r²SCAN gives In5Ga2Sn (space group P-1) an energy above hull of 74 meV/atom.
evGW0 gives monoclinic Pb2VO2(SeO3)2Cl (space group P2_1, monoclinic) (r2SCAN-optimized structure) a theoretical band gap of 3.50 eV. When Pb2VO2(SeO3)2Cl (monoclinic) is measured, the band gap is 2.41 eV.
r²SCAN gives orthorhombic La2CoPd (space group Amm2, orthorhombic) a Neel temperature of 325 K, a Curie Weiss temperature of 122 K, a magnon bandwidth of 237 meV, a fastest magnon speed of 83 km/s and a slowest magnon speed of 25 km/s.
r²SCAN + SOC gives Ni14GaAl (space group P4/mmm) a magnetic anisotropy constant of 0.14 MJ/m³, a magnetic anisotropy energy of 0.013 meV per magnetic atom, a magnetic anisotropy field of 0.63 T, a magnetic hardness parameter of 0.74 and a bound on the energy product of 66 kJ/m³.